First-principles data

Al (Fm-3m), Y migration by the vacancy mechanism, on Al's site, paired with a vacancy of Al | RPBE on r2SCAN geometries (remark: not checked against measurements) | migration barrier in all three dimensions: 0.48 eV | highest saddle-point energy for solute jumps, relative to the most stable solute–vacancy pair: 0.35 eV | Eb(solute–vacancy), with Eb > 0 for attraction: 0.14 eV
amorphous In-Ga-Zn oxide (In:Ga:Zn = 3:1:2), Zn atom (neighbours O at 1.91, 1.92, 2.00 and 2.03 Å; nearest metal Ga at 2.77 Å; 3.78 Å from the defect) at interstitial H (charge +1; as a hydroxyl; nearest metals Ga at 2.3 Å, In at 2.7 Å, In at 2.7 Å, In at 2.9 Å and In at 2.9 Å) | HSE06 ΔSCF on r2SCAN geometries (remark: not checked against measurements; a learned potential made the glass; includes a lasting rearrangement of the glass; without the cell's charged background, about 0.2 eV higher per unit of positive charge) | ΔBE(Zn 2p) relative to the Zn mean in the defect-free film: -0.04 eV
β-Si3N4(0001) surface with 6.0 NH2 groups and 6.0 NH groups per nm², etch step (*N)2(*NH)Ti(NH2) + HF(g) → (*N)2(*NH)TiF + NH3(g) (HF replacing NH2; Ti in place of the reacting Si atom), 1.50 nm² surface cell | r2SCAN+rVV10 (remark: not checked against measurements; a proton is already shared or passed in the adsorbed state) | pre-reaction adsorption energy (negative = favorable): -1.17 eV
bare Au(111), ordered monolayer of the phosphonic acid C7H9O3P (R-PO(OH)2 → RPO3H* + ½ H2, R = benzyl), 4.58 molecules per nm², 2 per cell | rev-vdW-DF2 (remark: this kind of calculation missed its lab check; without the herringbone reconstruction) | monolayer thickness (top atom of the uncoated surface to top atom of the molecules, excluding H): 8.4 Å
(111)-oriented BaTiO3/BaSnO3 perovskite superlattice, alternating slabs of 2 and 2 cation planes, no applied stress, R-3m, pseudocubic basis (a ≤ b ≤ c) | PBEsol on r2SCAN+rVV10 geometries (remark: not checked against measurements; its symmetry isn't settled) | average Born effective charge of Sn along the a axis: 4.90 e | avg. Sn Born effective charge (BEC, bb component): 4.90 e | average c-axis Born charge of tin: 4.90 e | average Born effective charge of O along the a axis: -2.83 e | avg. O Born effective charge (BEC, bb component): -2.83 e | average c-axis Born charge of oxygen: -2.83 e
amorphous In-Ga-Zn-O (In:Ga:Zn = 1:4:1), O atom (neighbours Ga at 1.93 Å (which has 4 O), Ga at 1.94 Å (4 O), In at 2.33 Å (5 O), In at 2.41 Å (5 O); 2.8 Å from the defect) at an O vacancy (charge +2; the missing O was bonded to 3 Ga; nearest metals Ga at 1.7 Å, Ga at 2.3 Å, Ga at 2.3 Å, Ga at 3.4 Å and Ga at 3.6 Å), broadened by 1 eV, energy scale aligned to the experimental peak of ZnO | r2SCAN with half a core hole (remark: such values missed their lab check; a learned potential made the glass) | O K-edge onset energy (σ = 0.25 Mb): 532.31 eV | absorption-weighted mean photon energy ⟨E⟩ at the O K edge from 528 to 548 eV: 538.52 eV | X-ray absorption peak energy Ep (O K edge, 1st of 3 peaks): 534.6 eV | hν at the 2nd of 3 O K-edge absorption maxima: 538.8 eV | O K-edge absorption peak energy (3rd of 3 peaks): 545.3 eV
(CH3)3CN-elimination step of adsorbed Mo((CH3)3CN)2(N(CH3)2)2 on Mo(321) at an Si areal density of 5.4 nm⁻², yielding Mo((CH3)3CN)(N(CH3)2)2* and (CH3)3CN*, surface cell area 1.67 nm² | r2SCAN+rVV10//rev-vdW-DF2 (remark: the same calculation in rev-vdW-DF2 missed its lab check on clean surfaces' barriers) | reaction barrier measured from the adsorbed reactant: 0.88 eV | Ea,app (from the gas-phase reactant): -2.47 eV
Mo3Al intermetallic (No. 223), free-standing wire, 0.64 nm across and running along [110],, wire stoichiometry Al4Mo11, 15 atoms in the 1D unit cell | r²SCAN | N_broken/N_bulk for bonds no longer than 3.32 Å in the ideal cut: 43 % | ratio of undercoordinated to total atoms Nuc/N_tot for the ideal bulk truncation: 93 %
CH2NH* → CH2N* + H* on θ-CuAl2(101) (Al/Cu-terminated) | harmonic transition-state theory on r2SCAN+rVV10//rev-vdW-DF2 (remark: the same calculation in rev-vdW-DF2 missed its lab check on barriers) | decadic logarithm of the forward rate coefficient in s⁻¹ at 200 °C: 2.1 | decadic logarithm of the forward rate coefficient in s⁻¹ at 300 °C: 4.1 | decadic logarithm of the forward rate coefficient in s⁻¹ at 400 °C: 5.5 | base-10 logarithm of the per-site reverse rate constant in s⁻¹ at 300 °C and unit coverages: 2.7 | log10 of the reactive sticking probability at 300 °C: 0.0
O diffusion into the Si/Ti-terminated Ti5Si3(0001) surface, 2.1 × 10¹⁴ O atoms/cm², from the preferred adsorption site to the preferred site up to 2.15 Å below the surface | BEEF-vdW on rescaled rev-vdW-DF2 geometries (remark: not checked against measurements) | overall energy barrier without zero-point correction: 1.24 eV
neutral Si–N hydrolysis of SiF3-NHSiH3 (Si3N4 cluster model) in water, associative mechanism, in pure water, 2 extra water molecules treated explicitly | r2SCAN-D4/SMD//B3LYP-D4 (remark: this method missed its lab check; the change with temperature is unreliable; ωB97M-V's Si-N barriers are far below those from measured etch rates) | log10 of the Eyring rate constant per bond (s⁻¹) in pure water at 80 °C: 6.0 | log10 of the Eyring rate constant per bond (s⁻¹) in pure water at 160 °C: 5.7
amorphous In-Ga-Zn-O (In:Ga:Zn = 3:1:1), O atom (bonded to 1 In and 2 Ga; 3.04 Å from the defect) at an O vacancy holding two H (charge 0; as two H on metals; the missing O was bonded to 1 In and 2 Ga; nearest metals Ga at 2.0 Å, Ga at 2.2 Å, In at 2.7 Å, In at 3.4 Å and In at 3.6 Å) | HSE06 on r2SCAN geometries (remark: such values missed their lab check; a learned potential made the glass) | C_Q(¹⁷O): 5.77 MHz